First-principles data

Q: What does HSEsol give for Nb2VPt (P42/mmc) (no spin)?
A: The theoretical band gap is 0.00 eV.

Q: What does PBEsol+D3 give for SrAuTeF (P4/nmm)?
A: The theoretical band gap is 0.70 eV.

Task: estimate the DD-RSH-CAM result for Cs$_{2}$SrTe$_{2}$O$_{8}$ (R$\bar{3}$m) (with the lattice vectors of Cs$_{2}$SrSe$_{2}$O$_{8}$).
Answer: theoretical band gap 7.02 eV

Q: What does B1WC give for C$_{8}$H$_{7}$ClO$_{2}$Ru (P$\bar{1}$) (+3% equibiaxial strain in (001))?
A: The theoretical band gap is 3.97 eV.

Task: estimate the DFT-HSE06 result for RbPbBi (P6$_{3}$mc).
Answer: theoretical band gap 0.48 eV

Q: What does DFT-PBEsol give for Pb$_{3}$MgS$_{4}$ (Pmn2$_{1}$)?
A: The theoretical band gap is 0.37 eV.

Q: What does DFT-PBEsol give for Pd6TlSb (P4/mmm)?
A: The theoretical band gap is 0.00 eV.

Q: What does DFT-HSE06 give for CsRbPtH$_{4}$ (I$\bar{4}$m2) (-1% strain applied along the [100] axis)?
A: The theoretical band gap is 3.53 eV.

Q: What does BEEF-vdW give for kesterite Cu$_{2}$ZnSnS$_{4}$ (+2.4% equibiaxial strain in (110)) (remark: doubtful: the gap is so narrow that the bands may be crossed or inverted)?
A: The theoretical band gap is 0.07 eV.

Task: estimate the DFT-HSE06 result for Li7TaO6 (R3) (+0.5% biaxial strain in the (10-10) plane).
Answer: theoretical band gap 6.12 eV

Experiment gives unstrained MgTe (zincblende, F-43m) a band gap of 3.4 eV (direct, low temperature).
Q: What does M06-SX give for NiAs-type MgTe (+1.5% equibiaxial strain in (0001))?
A: The theoretical band gap is 1.60 eV.

Measurements on CuAlS2 (chalcopyrite) find a band gap of 3.5 eV (approximate).
Task: estimate the MGGAC result for CuAlS$_{2}$ (Fdd2).
Answer: theoretical band gap 2.42 eV

Q: What does DD-r2SCANH give for C$_{3}$H$_{5}$NTe$_{2}$ (P$\bar{1}$) (with the lattice vectors of C$_{3}$H$_{5}$NSe$_{2}$)?
A: The theoretical band gap is 2.61 eV.

Task: estimate the DFT-PBEsol result for AuVO2 (R-3m) (at 15 GPa).
Answer: theoretical band gap 0.00 eV

Q: What does PBEsol+D3 give for HgGeTeO$_{6}$ (P312)?
A: The theoretical band gap is 0.55 eV.

Q: What does evGW0@r2SCAN give for C16H4Cl4N4 (P-1) (-0.5% biaxial strain in the (010) plane)?
A: The theoretical band gap is 3.34 eV.